Calculated properties

BaGa2O8Si2 in C2/c, #15 | r²SCAN+rVV10 | theoretical band-gap energy 4.76 eV